Task: estimate the r2SCAN+rVV10 result for amorphous As39Ge18Te28Se15 (remark: a learned potential made the glass).
Answer: harmonic phonon specific heat at 500 K 0.273 J g⁻¹ K⁻¹ and harmonic phonon specific heat at 600 K 0.274 J g⁻¹ K⁻¹

Task: estimate the r2SCAN+rVV10 result for 35B₂O₃–57.1SiO₂–7.9P₂O₅ glass (mol%) (remark: a learned potential made the glass).
Answer: harmonic phonon specific heat at 100 K 0.292 J g⁻¹ K⁻¹, harmonic phonon specific heat at 150 K 0.441 J g⁻¹ K⁻¹, harmonic phonon specific heat at 200 K 0.573 J g⁻¹ K⁻¹, harmonic phonon specific heat at 250 K 0.687 J g⁻¹ K⁻¹, harmonic phonon specific heat at 300 K 0.787 J g⁻¹ K⁻¹ and harmonic phonon specific heat at 400 K 0.947 J g⁻¹ K⁻¹

Q: What does DFT (r2SCAN) give for Co₈₇B₁₃ glass (remark: a learned potential made the glass)?
A: The harmonic phonon specific heat at 500 K is 0.450 J g⁻¹ K⁻¹ and the harmonic phonon specific heat at 600 K is 0.457 J g⁻¹ K⁻¹.

Task: estimate the r2SCAN+rVV10 result for amorphous Sb17Te83 (remark: a learned potential made the glass).
Answer: harmonic phonon specific heat at 100 K 0.170 J g⁻¹ K⁻¹, harmonic phonon specific heat at 150 K 0.184 J g⁻¹ K⁻¹, harmonic phonon specific heat at 200 K 0.189 J g⁻¹ K⁻¹, harmonic phonon specific heat at 250 K 0.192 J g⁻¹ K⁻¹, harmonic phonon specific heat at 300 K 0.193 J g⁻¹ K⁻¹ and harmonic phonon specific heat at 400 K 0.195 J g⁻¹ K⁻¹

Task: estimate the r2SCAN+rVV10 result for 79.5HfO₂–20.5Al₂O₃ glass (mol%) (remark: a learned potential made the glass).
Answer: harmonic phonon specific heat at 100 K 0.126 J g⁻¹ K⁻¹, harmonic phonon specific heat at 150 K 0.194 J g⁻¹ K⁻¹, harmonic phonon specific heat at 200 K 0.250 J g⁻¹ K⁻¹, harmonic phonon specific heat at 250 K 0.294 J g⁻¹ K⁻¹, harmonic phonon specific heat at 300 K 0.327 J g⁻¹ K⁻¹ and harmonic phonon specific heat at 400 K 0.370 J g⁻¹ K⁻¹

Q: What does r2SCAN+rVV10 give for As₃₄Sb₈Te₅₈ glass (remark: a learned potential made the glass)?
A: The harmonic phonon specific heat at 500 K is 0.226 J g⁻¹ K⁻¹ and the harmonic phonon specific heat at 600 K is 0.226 J g⁻¹ K⁻¹.

Task: estimate the r2SCAN+rVV10 result for Hf₀.₅₃La₀.₃₈Zr₀.₀₉O₀.₉₈₂N₀.₅₅₂ glass (remark: a learned potential made the glass).
Answer: harmonic phonon specific heat at 100 K 0.132 J g⁻¹ K⁻¹, harmonic phonon specific heat at 150 K 0.187 J g⁻¹ K⁻¹, harmonic phonon specific heat at 200 K 0.229 J g⁻¹ K⁻¹, harmonic phonon specific heat at 250 K 0.259 J g⁻¹ K⁻¹, harmonic phonon specific heat at 300 K 0.280 J g⁻¹ K⁻¹ and harmonic phonon specific heat at 400 K 0.307 J g⁻¹ K⁻¹

Q: What does r2SCAN+rVV10 give for 56.1Ta₂O₅–30.8Nb₂O₅–13.1ZrO₂ glass (mol%) (remark: a learned potential made the glass)?
A: The harmonic phonon specific heat at 500 K is 0.410 J g⁻¹ K⁻¹ and the harmonic phonon specific heat at 600 K is 0.425 J g⁻¹ K⁻¹.

Q: What does r2SCAN+rVV10 give for 52.7B₂O₃–32.1CaO–15.3SiO₂ glass (mol%) (remark: a learned potential made the glass)?
A: The harmonic phonon specific heat at 100 K is 0.318 J g⁻¹ K⁻¹, the harmonic phonon specific heat at 150 K is 0.474 J g⁻¹ K⁻¹, the harmonic phonon specific heat at 200 K is 0.606 J g⁻¹ K⁻¹, the harmonic phonon specific heat at 250 K is 0.721 J g⁻¹ K⁻¹, the harmonic phonon specific heat at 300 K is 0.819 J g⁻¹ K⁻¹ and the harmonic phonon specific heat at 400 K is 0.976 J g⁻¹ K⁻¹.

Q: What does r2SCAN+rVV10 give for Sb₃₄As₂₀Se₄₆ glass (remark: a learned potential made the glass)?
A: The harmonic phonon specific heat at 100 K is 0.202 J g⁻¹ K⁻¹, the harmonic phonon specific heat at 150 K is 0.234 J g⁻¹ K⁻¹, the harmonic phonon specific heat at 200 K is 0.248 J g⁻¹ K⁻¹, the harmonic phonon specific heat at 250 K is 0.255 J g⁻¹ K⁻¹, the harmonic phonon specific heat at 300 K is 0.259 J g⁻¹ K⁻¹ and the harmonic phonon specific heat at 400 K is 0.263 J g⁻¹ K⁻¹.

Q: What does r2SCAN+rVV10 give for Si₃₁Se₆₄Te₅ glass (remark: a learned potential made the glass)?
A: The harmonic phonon specific heat at 500 K is 0.364 J g⁻¹ K⁻¹ and the harmonic phonon specific heat at 600 K is 0.368 J g⁻¹ K⁻¹.

Q: What does r2SCAN+rVV10 give for amorphous Sn47Zn30Zr23 oxide (remark: a learned potential made the glass)?
A: The harmonic phonon specific heat at 500 K is 0.490 J g⁻¹ K⁻¹ and the harmonic phonon specific heat at 600 K is 0.505 J g⁻¹ K⁻¹.

Q: What does r2SCAN+rVV10 give for amorphous Zn57Si30Ge13 oxide (remark: a learned potential made the glass)?
A: The harmonic phonon specific heat at 500 K is 0.665 J g⁻¹ K⁻¹ and the harmonic phonon specific heat at 600 K is 0.694 J g⁻¹ K⁻¹.

Q: What does r2SCAN+rVV10 give for Ge₃₄As₂₁Se₄₅ glass (remark: a learned potential made the glass)?
A: The harmonic phonon specific heat at 100 K is 0.221 J g⁻¹ K⁻¹, the harmonic phonon specific heat at 150 K is 0.268 J g⁻¹ K⁻¹, the harmonic phonon specific heat at 200 K is 0.291 J g⁻¹ K⁻¹, the harmonic phonon specific heat at 250 K is 0.303 J g⁻¹ K⁻¹, the harmonic phonon specific heat at 300 K is 0.310 J g⁻¹ K⁻¹ and the harmonic phonon specific heat at 400 K is 0.318 J g⁻¹ K⁻¹.

Q: What does r2SCAN+rVV10 give for Al₀.₈₂Hf₀.₁₈O₀.₆₆₇N₀.₆₁₅ glass (remark: a learned potential made the glass)?
A: The harmonic phonon specific heat at 500 K is 0.650 J g⁻¹ K⁻¹ and the harmonic phonon specific heat at 600 K is 0.684 J g⁻¹ K⁻¹.

Task: estimate the r2SCAN+rVV10 result for 46Al₂O₃–54ZrO₂ glass (mol%) (remark: a learned potential made the glass).
Answer: harmonic phonon specific heat at 500 K 0.739 J g⁻¹ K⁻¹ and harmonic phonon specific heat at 600 K 0.773 J g⁻¹ K⁻¹